First-principles data

- ZnO–Ga2O3 glass (72.6 mol% ZnO, 27.4 mol% Ga2O3): r²SCAN with HSE06's shift (remark: a learned potential made the glass) refractive index (633 nm) 1.952
- amorphous Si93O7 at 2.470 g/cm³: r²SCAN with HSE06's shift (remark: a learned potential made the glass; this method failed a lab check: refractive index) refractive index (633 nm) 4.205
- C9N46Si45 glass (ρ = 2.861 g/cm³): r²SCAN with HSE06's shift (remark: a learned potential made the glass; this method failed a lab check: refractive index) refractive index (633 nm) 2.261
- B46H20N6Si28 glass (ρ = 1.614 g/cm³): r²SCAN with HSE06's shift (remark: a learned potential made the glass; this method failed a lab check: refractive index) refractive index (633 nm) 2.671
- SnO2-In2O3-Ga2O3 glass (19.7 mol% In2O3 and 16.3 mol% Ga2O3, balance SnO2): r²SCAN with HSE06's shift (remark: a learned potential made the glass) refractive index (633 nm) 2.057
- SiO2–La2O3–B2O3 glass (75 mol% SiO2, 13.1 mol% La2O3, 11.9 mol% B2O3): r²SCAN with HSE06's shift (remark: a learned potential made the glass) refractive index (633 nm) 1.605
- In2O3-ZnO glass (34.2 mol% In2O3, balance ZnO): r²SCAN with HSE06's shift (remark: a learned potential made the glass) refractive index (633 nm) 2.165
- Si58C19H16O7 glass (ρ = 2.457 g/cm³): r²SCAN with HSE06's shift (remark: a learned potential made the glass; this method failed a lab check: refractive index) refractive index (633 nm) 3.265
- ZnO–Ga2O3 glass (73.4 mol% ZnO, 26.6 mol% Ga2O3): r²SCAN with HSE06's shift (remark: a learned potential made the glass) refractive index (633 nm) 1.960
- amorphous Si63La37 oxide: r²SCAN with HSE06's shift (remark: a learned potential made the glass) refractive index (633 nm) 1.725
- ZnO–SnO2–HfO2 glass (70 mol% ZnO, 21 mol% SnO2, 9 mol% HfO2): r²SCAN with HSE06's shift (remark: a learned potential made the glass) refractive index (633 nm) 2.051
- In2O3–SnO2–ZnO–Ga2O3 glass (40.6 mol% In2O3, 27.5 mol% SnO2, 27.5 mol% ZnO, 4.3 mol% Ga2O3): r²SCAN with HSE06's shift (remark: a learned potential made the glass) refractive index (633 nm) 2.103
- ZnO–SiO2–WO3 glass (66 mol% ZnO, 26 mol% SiO2, 8 mol% WO3): r²SCAN with HSE06's shift (remark: a learned potential made the glass) refractive index (633 nm) 1.798
- In2O3-ZnO glass (48.5 mol% ZnO, balance In2O3): r²SCAN with HSE06's shift (remark: a learned potential made the glass) refractive index (633 nm) 2.158
- ZnO-SnO2-In2O3 glass (39.5 mol% SnO2 and 16.3 mol% In2O3, balance ZnO): r²SCAN with HSE06's shift (remark: a learned potential made the glass) refractive index (633 nm) 2.098
- B41H23N21Si15 glass (ρ = 1.974 g/cm³): r²SCAN with HSE06's shift (remark: a learned potential made the glass; this method failed a lab check: refractive index) refractive index (633 nm) 2.410